monoclinic HfO2(001) between TiN(111) electrodes, O atom (bonded to 2 Hf at 1.99 to 2.00 Å and 1 Ti at 2.04 Å; 2.1 Å into the monoclinic HfO2(001) from the electrode's outer plane) in a stack; LAK ΔSCF on r2SCAN geometries (remark: atoms' shifts narrowly missed their lab check; one small model of the interface; the shift's zero is unsure by a few tenths of an eV); core-level O 1s binding-energy shift (relative to the mean line 3 to 5.5 Å from the metal in the monoclinic HfO2(001)) -0.54 eV
GaN(0001), with three F for every four top Ga atoms, band of the Ga-F stretch of F bonded to Ga (3 modes per cell), lateral cell size 1.0 nm²; GGA-PBEsol (remark: not checked against measurements; the slab has an unscreened polarization field; rough, from few k-points); infrared intensity (per cell, summed over both in-plane directions) 9.2 km/mol
SiO2 on the polar faces of 4H-SiC, C atom (bonded to 1 C at 1.25 Å and 2 Si at 1.88 to 1.90 Å; bonded to the added C; 6.1 Å into the 4H-SiC from the interface at the C face (000-1) of 4H-SiC) at interstitial C (charge +2; 5.3 Å into the 4H-SiC from the interface at the C face (000-1) of 4H-SiC) in a stack; HSE (remark: one small model of the interface); intrinsic-atomic-orbital (IAO) charge of C (ground state) -0.30 e
gas-phase reaction As(OMe)3 + NH3 → As(NH2)(OMe)2 + MeOH; PBE0-D3(BJ) (remark: not checked against measurements; the barrier from the reactants' complex may be much higher); activation enthalpy at 298 K (one step, from separated reactants) 114.7 kJ/mol; activation entropy at 298 K and 1 bar (one step, from separated reactants) -167 J/(mol K)
P63mc ZnO containing 2.6×10²¹ cm⁻³ of Hf_Zn substitutional defects (6.25% of Zn sites), neutral dopants in a periodic supercell, undoped r2SCAN lattice parameters, without SOC; HSE06 on r2SCAN geometries (remark: not checked against measurements); band velocity relative to the undoped band's (corrected for the array's band folding, at the Fermi surface) 1.03; spectral weight kept by the unfolded band (at the Fermi surface) 92 %; share of the band on Hf (at the Fermi surface) 3.4 %; share of the band on the replaced atom before doping (at the Fermi surface) 2.6 %
bare Ru(0001), reaction [C2H3O2]* + Ti(NMe2)4 → NMe2* + [C2H3O2]Ti(NMe2)3* (Ti(NMe2)4 = tetrakis(dimethylamido)titanium) at a full inhibitor layer of acetic acid (bound by AcOH → C2H3O2* + ½ H2; 7.6 per nm²), less one molecule per cell,, 1.57 nm² cell, gas at 10 Pa; transition-state theory on rev-vdW-DF2//r2SCAN+rVV10 (remark: not checked against measurements; with estimated vibrations); log10 of the rate constant of the reaction from the adsorbed state in s⁻¹ (250 °C) -14.8
gas-phase reaction Sb(NMe2)3 + NH3 → Sb(NH2)(NMe2)2 + HNMe2; transition-state theory on CCSD(T)//PBE0-D3(BJ) (remark: not checked against measurements; the barrier from the reactants' complex may be much higher); log10 of the rate per molecule in s⁻¹ under 100 Pa of the co-reactant (200 °C) -6.5; log10 of the rate per molecule in s⁻¹ under 100 Pa of the co-reactant (300 °C) -4.9; log10 of the rate per molecule in s⁻¹ under 100 Pa of the co-reactant (400 °C) -3.8
gaseous SiH(NMe2)3⁺, doublet, cation of: tris(dimethylamino)silane (3DMAS); ωB97X-D3(BJ); lowest Hirshfeld spin population on one dimethylamido ligand 0.00; highest Hirshfeld spin population on one dimethylamido ligand 0.52
3C-SiC (space group F-43m), interstitial Cu, in the lowest form on its migration path; r²SCAN (remark: not checked against measurements); relaxation volume (charge +1, Fermi level at the valence band top) 10.2 Å³; relaxation volume (charge +1, Fermi level at the conduction band bottom) 9.8 Å³
a-InGaO (In:Ga = 2:1), O atom (bonded to 2 In and 2 Ga; 3.55 Å from the defect) at interstitial H (charge +1; as a hydroxyl; nearest metals In at 2.4 Å, In at 2.6 Å, In at 2.7 Å, In at 2.7 Å and Ga at 2.9 Å); LAK on r2SCAN geometries (remark: such values missed their lab check; a learned potential made the glass; the sign means little, as η is near 1); quadrupole coupling C_Q of ¹⁷O -2.35 MHz
monoclinic ZrO2 (space group P21/c), As on Zr's site, charge -2, spin 1/2, about C1 symmetry, nucleus: Zr with 7 O at 2.06 to 2.28 Å, 3.16 Å from the atom with the most spin; HSE (remark: this charge is never the stable one; the isotropic part is numerically unsure by about 3 MHz; the isotropic part lacks core polarization); principal ⁹¹Zr hyperfine value (smallest in size) 4.61 MHz; principal ⁹¹Zr hyperfine value (middle in size) 5.19 MHz; principal ⁹¹Zr hyperfine value (largest in size) 5.90 MHz
monoclinic HfO$_2$ (space group P2$_1$/c, monoclinic), Hf$_{i}$ defect, charge +1, spin 1/2, about C1 symmetry, nucleus: O with 4 Hf at 2.11 to 2.25 Å, 2.24 Å from the atom with the most spin; r2SCAN on HSE06 geometries; quadrupole coupling eQVzz/h of ¹⁷O 2.00 MHz; net spin on the atom (in its Voronoi cell) 0.036 electrons